First-principles data

## O_i in a-InGaZnO<sub>4</sub>, at a site where it rests at charge 0 as a peroxide ion, with O bonded to In at 2.15 Å, Ga at 2.20 Å, In at 2.30 Å, and O bonded to Ga at 1.95 Å, Zn at 2.13 Å
hybrid DFT (HSE06) results
remark: a learned potential made the glass; not checked against measurements, and a related check on crystals missed; the RPA puts such levels lower in energy; one site in one model; includes a lasting rearrangement of the glass
transition level below conduction band (0/-2): 0.71 eV